DFT results

GaMoO2 (P2/c, #13) was studied in DFT (r2SCAN), where its density equals 7.13 g/cc, its decomposition energy (negative if stable) equals 270 meV/atom, its cohesive energy (E_coh) equals 4.98 eV per atom and its DOS(EF) equals 0.19 per eV per atom.

HfZrB4 (Pmmm) was studied in DFT (r2SCAN), where its density equals 8.59 g/cc, its decomposition energy (negative if stable) equals 0 meV/atom and its DOS(EF) equals 0.09 per eV per atom.

Ti3Nb (Pmmn, #59) was studied in DFT (r2SCAN), where its density equals 5.63 g/cc, its decomposition energy (negative if stable) equals 70 meV/atom, its cohesive energy (E_coh) equals 5.05 eV per atom and its DOS(EF) equals 1.14 per eV per atom.

Within DFT (r2SCAN), ordered HgSe0.5S0.5 (P-4m2, #115) is found to have a density of 7.67 g/cc, a decomposition energy (negative if stable) of 24 meV/atom, a cohesive energy (E_coh) of 1.82 eV per atom and a DOS(EF) of 0.01 per eV per atom.

Within DFT (r2SCAN), Hf3Si (Cmcm, #63) is found to have a density of 11.76 g/cc, a decomposition energy (negative if stable) of 84 meV/atom, a cohesive energy (E_coh) of 6.50 eV per atom and a DOS(EF) of 0.71 per eV per atom.

Within DFT (r2SCAN), Y3Cu5 (Cmcm, #63) is found to have a density of 6.47 g/cc, a decomposition energy (negative if stable) of 6 meV/atom, a cohesive energy (E_coh) of 4.22 eV per atom and a DOS(EF) of 0.62 per eV per atom.

Al2SnCl8 (C2/c) was studied in r2SCAN+rVV10, where its density equals 2.49 g/cc, its decomposition energy (negative if stable) equals 10 meV/atom and its cohesive energy (E_coh) equals 3.62 eV per atom.

Within DFT (r2SCAN), ScMoO4 (P-1, #2) is found to have a density of 4.95 g/cc and a cohesive energy (E_coh) of 6.31 eV per atom.

SmFeCo (Imma, #74) was studied in DFT (r2SCAN), where its density equals 8.86 g/cc and its DOS(EF) equals 0.59 per eV per atom.

Ba3Al2Ge3 (P-62m) was studied in DFT (r2SCAN), where its density equals 4.56 g/cc, its decomposition energy (negative if stable) equals 39 meV/atom, its cohesive energy (E_coh) equals 3.69 eV per atom and its DOS(EF) equals 0.39 per eV per atom.

Within r2SCAN+rVV10, Ca2Sb2S5 (P21/c) is found to have a density of 3.56 g/cc, a decomposition energy (negative if stable) of 1 meV/atom and a cohesive energy (E_coh) of 4.10 eV per atom. Measurements on Ca2Sb2S5 (P21/c) find a density of 3.52 g/cm³ (X-ray density, X-ray diffraction).

Within DFT (r2SCAN), chalcopyrite BeSnAs2 is found to have a density of 5.17 g/cc, a decomposition energy (negative if stable) of -73 meV/atom and a cohesive energy (E_coh) of 3.43 eV per atom.

Within DFT (r2SCAN), Li2ThN2 (P-3, #147) (without spin polarization) is found to have a density of 6.98 g/cc and a cohesive energy (E_coh) of 4.95 eV per atom. Experimentally, Li2ThN2 (P-3) has a density of 6.98 g/cm³ (X-ray density).

UZr5C6 (C2/m, #12) was studied in DFT (r2SCAN), where its density equals 7.87 g/cc, its decomposition energy (negative if stable) equals -4 meV/atom, its cohesive energy (E_coh) equals 7.53 eV per atom and its DOS(EF) equals 0.36 per eV per atom.

Within vdW-DF3-opt2, SbTe2 (P-3m1) is found to have a density of 6.58 g/cc, a decomposition energy (negative if stable) of 58 meV/atom and a DOS(EF) of 0.66 per eV per atom.

Within DFT-PBEsol, NbWB (Cmcm, #63) is found to have a density of 12.53 g/cc, a decomposition energy (negative if stable) of 18 meV/atom and a DOS(EF) of 0.31 per eV per atom.